Computed values

Na3Fe2O4 [C2221]
functional: r²SCAN
volume: 13 Å³/atom

GdIr3BeB [P63/mmc]
functional: r²SCAN
largest atomic moment: 7.10 μB
magnetisation: 1.01 T
size of the spin polarisation at Fermi level: 19 %
lead of parallel spins over the best other order: 10 meV per magnetic atom

LiLaOTe [P4/nmm]
functional: r²SCAN+rVV10
volume: 21 Å³/atom

ZrIrZnAl [F-43m]
functional: r²SCANh
calculated band gap: 0.5 eV